crystal & symmetry & functional & g(E$_{F}$) [per eV per atom] \\
\hline
tetragonal SrTi$_{2}$As$_{2}$O & P4/mmm & DFT (r2SCAN) & 0.24 \\
monoclinic Zr$_{3}$Zn$_{2}$Al$_{4}$ & C2/m & DFT (r2SCAN) & 0.29 \\
orthorhombic BaAu$_{5}$In$_{2}$ & Immm & DFT (r2SCAN) & 0.35 \\
Y5ZrZn6 & Cmmm & DFT (r2SCAN) & 0.70 \\
orthorhombic CaAu$_{6}$Zn$_{6}$ & Immm & DFT (r2SCAN) & 0.27 \\
hexagonal CaPdP & P-6m2 & DFT (r2SCAN) & 0.47 \\
tetragonal ScRh$_{2}$P$_{2}$ & I4/mmm & DFT (r2SCAN) & 0.41 \\
rhombohedral VW$_{8}$Mo$_{4}$ & R-3m & DFT (r2SCAN) & 0.38 \\